Task: estimate the harmonic transition-state theory on r2SCAN+rVV10//rev-vdW-DF2 result for the reaction of adsorbed PtF2 with adsorbed H to give adsorbed PtF and HF on silicon-terminated PtSi(011) (lattice constants b < a < c) (remark: the same calculation in rev-vdW-DF2 missed its lab check on barriers; a lower minimum lies just before the saddle; only an estimate, as no saddle converged; further bonds break past the saddle).
Answer: log10 of the forward rate constant in s⁻¹ (200 °C, per site at unit coverages) 3.3, log10 of the forward rate constant in s⁻¹ (300 °C, per site at unit coverages) 5.0 and log10 of the forward rate constant in s⁻¹ (400 °C, per site at unit coverages) 6.2

Task: estimate the harmonic transition-state theory on rev-vdW-DF2 result for the reaction MoO2(acac)2* → MoO2(CH3C(O)CC(CH3)O)(acac)* + H* on Mo(110) precovered with 9.1 H per nm² (1.75 nm² cell, acac: acetylacetonate) (remark: this method missed its lab check on clean surfaces' barriers; may be too fast, as any rise to the separated fragments isn't counted).
Answer: log10 of the forward rate constant in s⁻¹ (200 °C) 8.7, log10 of the forward rate constant in s⁻¹ (300 °C) 9.4, log10 of the forward rate constant in s⁻¹ (400 °C) 9.9 and log10 of the reaction probability per collision from the gas (300 °C, if the layer doesn't block it) 0.0

Task: estimate the harmonic transition-state theory on optB88-vdW//rev-vdW-DF2 result for the reaction Ru(cyclo[C(CHCH3)CHCHCHCH])* → Ru* + cyclo[C(CHCH3)CHCHCHCH]* on Ru/Si-terminated CsCl-type RuSi(110) (remark: the same calculation in rev-vdW-DF2 missed its lab check on barriers).
Answer: log10 of the forward rate constant in s⁻¹ (200 °C) -6.9, log10 of the forward rate constant in s⁻¹ (300 °C) -3.4, log10 of the forward rate constant in s⁻¹ (400 °C) -0.9 and log10 of the backward rate constant in s⁻¹ (300 °C, per site at unit coverages) 7.8

Q: What does harmonic transition-state theory on r2SCAN+rVV10//rev-vdW-DF2 give for the AlClF* → AlCl* + F* step on the Al-terminated γ-TiAl(110) slab (remark: the same calculation in rev-vdW-DF2 missed its lab check on barriers; the slab's lower magnetic state isn't used)?
A: The log10 of the forward rate constant in s⁻¹ (200 °C) is 6.1, the log10 of the forward rate constant in s⁻¹ (300 °C) is 7.3, the log10 of the forward rate constant in s⁻¹ (400 °C) is 8.2 and the log10 of the backward rate constant in s⁻¹ (300 °C, per site at unit coverages) is 10.7.

Q: What does harmonic transition-state theory on RPBE//rev-vdW-DF2 give for the reaction Ti(N(CH3)2)2Cp(NH)* → Ti(N(CH3)2)Cp(NH)* + N(CH3)2* on N/Ti-terminated TiN(100)?
A: The log10 of the forward rate constant in s⁻¹ (200 °C) is 10.3, the log10 of the forward rate constant in s⁻¹ (300 °C) is 10.8, the log10 of the forward rate constant in s⁻¹ (400 °C) is 11.1 and the log10 of the backward rate constant in s⁻¹ (300 °C, per site at unit coverages) is -0.4.

Task: estimate the harmonic transition-state theory on r2SCAN+rVV10//rev-vdW-DF2 result for Cl loss from MoCl5* to give MoCl4* and Cl* on the Si-terminated (112) facet of tetragonal-phase MoSi2 already carrying 7.3 H adatoms per nm² (lateral cell area: 1.24 nm²) (remark: the same calculation in rev-vdW-DF2 missed its lab check on clean surfaces' barriers; the layer rearranges into a higher form than its reference, and a lower one may exist; it may split as it lands; the surface itself rearranges; may be too fast, as any rise to the separated fragments isn't counted).
Answer: log10 of the forward rate constant in s⁻¹ (200 °C) 3.8, log10 of the forward rate constant in s⁻¹ (300 °C) 5.3 and log10 of the forward rate constant in s⁻¹ (400 °C) 6.3

Task: estimate the harmonic transition-state theory on rev-vdW-DF2 result for cyclo[C(CH2CH3)(SiCl3)CHCHCHCH]* → EtCp* + SiCl3* on Ni/Si-terminated NiSi(111) (remark: this method missed its lab check on barriers; a lower path, on which other bonds change too, may exist).
Answer: log10 of the forward rate constant in s⁻¹ (200 °C) -3.8, log10 of the forward rate constant in s⁻¹ (300 °C) -0.3, log10 of the forward rate constant in s⁻¹ (400 °C) 2.1, log10 of the backward rate constant in s⁻¹ (300 °C, per site at unit coverages) -12.1 and log10 of the reaction probability per collision from the gas (300 °C) -5.1

Task: estimate the harmonic transition-state theory on r2SCAN+rVV10//rev-vdW-DF2 result for the reaction cyclo[C(CH2CH3)CH2CHCHCHCH]* → PhEt* + H* on Ru(10-11) (PhEt: ethylbenzene) (remark: the same calculation in rev-vdW-DF2 missed its lab check on barriers).
Answer: log10 of the forward rate constant in s⁻¹ (200 °C) 11.0, log10 of the forward rate constant in s⁻¹ (300 °C) 11.4, log10 of the forward rate constant in s⁻¹ (400 °C) 11.7 and log10 of the backward rate constant in s⁻¹ (300 °C, per site at unit coverages) 2.5

Task: estimate the harmonic transition-state theory on RPBE//rev-vdW-DF2 result for loss of one I atom from adsorbed CH3I to the surface, forming CH3* and I*, on Si-terminated CoSi2(111) (remark: the reactant is unbound in this method, so this means little).
Answer: log10 of the forward rate constant in s⁻¹ (200 °C) 5.3, log10 of the forward rate constant in s⁻¹ (300 °C) 6.6 and log10 of the forward rate constant in s⁻¹ (400 °C) 7.6

Q: What does harmonic transition-state theory on optB88-vdW//rev-vdW-DF2 give for MoF5* + Si* → MoF4* + SiF* on Si-terminated Mo3Si(110) (remark: the same calculation in rev-vdW-DF2 missed its lab check on barriers; the path may rise further; only an estimate, as no saddle converged)?
A: The log10 of the forward rate constant in s⁻¹ (200 °C, per site at unit coverages) is 5.5, the log10 of the forward rate constant in s⁻¹ (300 °C, per site at unit coverages) is 6.7 and the log10 of the forward rate constant in s⁻¹ (400 °C, per site at unit coverages) is 7.6.

Task: estimate the harmonic transition-state theory on rev-vdW-DF2 result for the conversion of hexafluoroacetylacetonate and N2H4 to hexafluoroacetylacetone (enol) and NH2NH on iridium (211) (all species adsorbed) (Hhfac: hexafluoroacetylacetone (enol), hfac: hexafluoroacetylacetonate) (remark: this method missed its lab check on barriers).
Answer: log10 of the forward rate constant in s⁻¹ (200 °C, per site at unit coverages) 7.5, log10 of the forward rate constant in s⁻¹ (300 °C, per site at unit coverages) 8.4, log10 of the forward rate constant in s⁻¹ (400 °C, per site at unit coverages) 9.0 and log10 of the backward rate constant in s⁻¹ (300 °C, per site at unit coverages) 8.3

Task: estimate the harmonic transition-state theory on r2SCAN+rVV10//rev-vdW-DF2 result for the reaction Rh(acac)(CO)2* + O* → Rh(CH3C(O)CHC(CH2)O)(CO)2* + OH* on Rh(111) precovered with 5.1 O per nm² (1.57 nm² cell, acac: acetylacetonate) (remark: the same calculation in rev-vdW-DF2 missed its lab check on clean surfaces' barriers; the slab's lower magnetic state isn't used; may be too fast, as any rise to the separated fragments isn't counted).
Answer: log10 of the forward rate constant in s⁻¹ (200 °C, per site at unit coverages) 3.2, log10 of the forward rate constant in s⁻¹ (300 °C, per site at unit coverages) 4.8 and log10 of the forward rate constant in s⁻¹ (400 °C, per site at unit coverages) 5.9

Q: What does harmonic transition-state theory on RPBE//rev-vdW-DF2 give for the splitting of SiBr3N(CH3)2* into N(CH3)2* and SiBr3* on the TaSi2(10-12) surface with silicon as the outermost layer (remark: the reactant is unbound in this method, so this means little)?
A: The log10 of the forward rate constant in s⁻¹ (200 °C) is -0.5, the log10 of the forward rate constant in s⁻¹ (300 °C) is 1.8 and the log10 of the forward rate constant in s⁻¹ (400 °C) is 3.5.

Task: estimate the harmonic transition-state theory on r2SCAN+rVV10//rev-vdW-DF2 result for CH3NH2(ads) → CH3(ads) + NH2(ads) on Si-terminated t-WSi2(112) (remark: the same calculation in rev-vdW-DF2 missed its lab check on barriers).
Answer: log10 of the forward rate constant in s⁻¹ (200 °C) -4.6, log10 of the forward rate constant in s⁻¹ (300 °C) -1.5, log10 of the forward rate constant in s⁻¹ (400 °C) 0.6, log10 of the backward rate constant in s⁻¹ (300 °C, per site at unit coverages) -15.7 and log10 of the reaction probability per collision from the gas (300 °C) -6.2

Task: estimate the harmonic transition-state theory on optB88-vdW//rev-vdW-DF2 result for the elementary step SiCl3OCH(CH3)2* → CH3CH(CH3)O* + SiCl3* over the Si termination of C49-TiSi2(021) indexed with a < c < b (remark: the same calculation in rev-vdW-DF2 missed its lab check on barriers; a lower path, on which other bonds change too, may exist).
Answer: log10 of the forward rate constant in s⁻¹ (200 °C) -3.4, log10 of the forward rate constant in s⁻¹ (300 °C) -0.8, log10 of the forward rate constant in s⁻¹ (400 °C) 1.0, log10 of the backward rate constant in s⁻¹ (300 °C, per site at unit coverages) -8.3 and log10 of the reaction probability per collision from the gas (300 °C) -12.2

Q: What does harmonic transition-state theory on optB88-vdW//rev-vdW-DF2 give for the elementary step C2H4* + O* → CH2CH* + OH* on Co(0001) (remark: the same calculation in rev-vdW-DF2 missed its lab check on barriers)?
A: The log10 of the forward rate constant in s⁻¹ (200 °C, per site at unit coverages) is 1.1, the log10 of the forward rate constant in s⁻¹ (300 °C, per site at unit coverages) is 3.1, the log10 of the forward rate constant in s⁻¹ (400 °C, per site at unit coverages) is 4.6 and the log10 of the backward rate constant in s⁻¹ (300 °C, per site at unit coverages) is 5.9.

Q: What does harmonic transition-state theory on rev-vdW-DF2 give for the splitting of AlH(CH3)* into AlH* and CH3* on the Al3Ta(110) surface with aluminum as the outermost layer (remark: this method missed its lab check on barriers)?
A: The log10 of the forward rate constant in s⁻¹ (200 °C) is 4.2, the log10 of the forward rate constant in s⁻¹ (300 °C) is 5.6, the log10 of the forward rate constant in s⁻¹ (400 °C) is 6.5 and the log10 of the backward rate constant in s⁻¹ (300 °C, per site at unit coverages) is 11.1.

Q: What does harmonic transition-state theory on RPBE//rev-vdW-DF2 give for the elementary step C2H5* + O* → C2H4* + OH* on Cu(111)?
A: The log10 of the forward rate constant in s⁻¹ (200 °C, per site at unit coverages) is 8.0, the log10 of the forward rate constant in s⁻¹ (300 °C, per site at unit coverages) is 8.9, the log10 of the forward rate constant in s⁻¹ (400 °C, per site at unit coverages) is 9.5 and the log10 of the backward rate constant in s⁻¹ (300 °C, per site at unit coverages) is 5.1.

Task: estimate the harmonic transition-state theory on RPBE//rev-vdW-DF2 result for breakdown of CH2CCH already adsorbed on Al/Sc-terminated Al3Sc(111) into CH2C* and CH*.
Answer: log10 of the forward rate constant in s⁻¹ (200 °C) 3.4, log10 of the forward rate constant in s⁻¹ (300 °C) 5.2, log10 of the forward rate constant in s⁻¹ (400 °C) 6.4 and log10 of the backward rate constant in s⁻¹ (300 °C, per site at unit coverages) 6.8

Task: estimate the harmonic transition-state theory on RPBE//rev-vdW-DF2 result for the reaction Ni(cyclo[CCHCHCHCH])(NO)* → Ni(NO)* + cyclo[CCHCHCHCH]* on Ni-terminated δ-Ni2Si(100) (axes b < a < c).
Answer: log10 of the forward rate constant in s⁻¹ (200 °C) 7.0, log10 of the forward rate constant in s⁻¹ (300 °C) 8.0, log10 of the forward rate constant in s⁻¹ (400 °C) 8.8 and log10 of the backward rate constant in s⁻¹ (300 °C, per site at unit coverages) 6.8

Q: What does harmonic transition-state theory on rev-vdW-DF2 give for the reaction Al(acac)* → Al* + acac* on Al/Rh-terminated RhAl(110) (acac: acetylacetonate) (remark: this method missed its lab check on barriers; the saddle has no imaginary mode on a rigid slab; the barrier may be too low, as DFT didn't follow the whole path; DFT didn't follow the whole path)?
A: The log10 of the forward rate constant in s⁻¹ (200 °C) is -11.6, the log10 of the forward rate constant in s⁻¹ (300 °C) is -7.6, the log10 of the forward rate constant in s⁻¹ (400 °C) is -4.8 and the log10 of the backward rate constant in s⁻¹ (300 °C, per site at unit coverages) is 6.3.

Q: What does harmonic transition-state theory on RPBE//rev-vdW-DF2 give for the reaction Ni(iPr-dad)* → Ni(CH3CH(CH3)NCHCHNC(CH3)CH3)* + H* on Al/Ni-terminated NiAl(110) (iPr-dad: 1,4-diisopropyl-1,4-diazabutadiene)?
A: The log10 of the forward rate constant in s⁻¹ (200 °C) is -3.2, the log10 of the forward rate constant in s⁻¹ (300 °C) is -0.6, the log10 of the forward rate constant in s⁻¹ (400 °C) is 1.2 and the log10 of the backward rate constant in s⁻¹ (300 °C, per site at unit coverages) is 2.7.

Q: What does harmonic transition-state theory on rev-vdW-DF2 give for the reaction AlH(CH3CH(CH3)O)* → AlH* + CH3CH(CH3)O* on Al-terminated Al3Ti(110) (remark: this method missed its lab check on barriers; the saddle has no imaginary mode on a rigid slab)?
A: The log10 of the forward rate constant in s⁻¹ (200 °C) is 7.1, the log10 of the forward rate constant in s⁻¹ (300 °C) is 8.0, the log10 of the forward rate constant in s⁻¹ (400 °C) is 8.7 and the log10 of the backward rate constant in s⁻¹ (300 °C, per site at unit coverages) is 11.2.